Computed values

MACE-MPA-0 (machine-learned potential) gives CsCl-type BeCo(110) (slab thickness = 9.2 Å) an E_surf of 2.76 J m-2. PET-OMat-S (machine-learned potential) gives the (11-20) surface of CoFe (R-3m) (3.8 Å film) an E_surf of 2.42 J m-2. PBEsol gives the (010) surface of B3AlP2As2 (Cm) (3.4 Å film) an E_surf of 0.77 J m-2. PBE gives orthorhombic O5V2(010) (No. 59) (slab thickness = 17.3 Å) (remark: doubtful: it includes the strain energy of another functional's geometry) an E_surf of 0.42 J m-2. PBEsol predicts that the (100) surface plane of cassiterite (O2Sn) (slab thickness = 11.9 Å) has an E_surf of 1.29 J m-2. MACE-MPA-0 (machine-learned potential) predicts that the (11-20) surface of wurtzite CdTe (P63mc) (6.9 Å film) has an E_surf of 0.16 J m-2. PBE predicts that the (11-20) surface of hexagonal MnCoGe (P63/mmc) (8.2 Å film) has an E_surf of 1.59 J m-2. r²SCAN predicts that t-O2Zr(100) (slab thickness = 5.4 Å) has an E_surf of 1.87 J m-2. Measurements on O2Zr (tetragonal, P42/nmc) find a mean surface energy of 0.9 J/m² (nanostructure, surface enthalpy, nanocrystalline samples, area from XRD crystallite size, oxide melt solution calorimetry). MACE-MPA-0 (machine-learned potential) predicts that Al2NiRu(110) (No. 123) (slab thickness = 10.5 Å) has an E_surf of 1.96 J m-2. BLYP gives Al2ScTa(100) (No. 31) (slab thickness = 7.6 Å) (remark: doubtful: it includes the strain energy of another functional's geometry) an E_surf of 1.04 J m-2. PBE gives the (001) surface of Pt2Mo-type VNi2 (Immm) (11.3 Å film) an E_surf of 2.95 J m-2. r²SCAN predicts that CSi5(11-20) (No. 156) (slab thickness = 3.6 Å) (remark: doubtful: it includes the strain energy of another functional's geometry) has an E_surf of 0.79 J m-2. PET-MAD-S 1.6 (machine-learned potential) predicts that the (110) surface of rock-salt InN (Fm-3m) (8.2 Å film) has an E_surf of 1.84 J m-2. PBEsol gives CuGaSeTe(010) (No. 9) (slab thickness = 4.1 Å) an E_surf of 0.35 J m-2. PBE predicts that AuCu(010) (No. 12) (slab thickness = 13.7 Å) has an E_surf of 1.09 J m-2. r²SCAN predicts that the (100) surface of AlB2N2P (Imm2) (4.0 Å film) (remark: doubtful: it includes the strain energy of another functional's geometry) has an E_surf of 1.12 J m-2.